DFT results

Compound & Symmetry & System & Method & Remark & Result \\
\hline
tetragonal Sr4SnTe5 & I4/mmm & +1.5% uniaxial deformation along [001] & WC & - & energy relative to the unstrained cell 2.265 meV/atom; uniaxial stress, positive in tension 1.312 GPa \\
orthorhombic LaAlS2 & Pmn2_1 & - & HISS & - & calculated band gap 1.97 eV \\
rhombohedral ordered Zn0.75Hg0.25Te & R3m & - & HSE06 hybrid DFT & - & calculated band gap 1.22 eV \\
hexagonal Y2Ni2Te & P-6m2 & - & GGA-PBEsol & - & resistivity at 300 K 87.5 μΩ cm \\
tetragonal GaAsS4 & I-4 & - & vdW-DF3-opt2 & doubtful: it relaxed to a cell whose proportions differ from the given one's by over 8% & calculated band gap 1.28 eV \\
tetragonal Pd3FeCu2 & P4/mmm & - & HSE06 hybrid DFT & without LO-TO splitting & top optical phonon 227 cm⁻¹ \\
tetragonal AlB2N2P & I-4m2 & +1.5% uniaxial deformation along [110] & r2SCAN meta-GGA & - & energy relative to the unstrained cell 2.047 meV/atom; uniaxial stress, positive in tension 4.910 GPa \\
cubic Cs2HfF6 & Fm-3m & - & HSE06 hybrid DFT & - & density 4.523 g/cm³; mean distance to the nearest neighbour 2.287 Å; lattice constant a 9.359 Å \\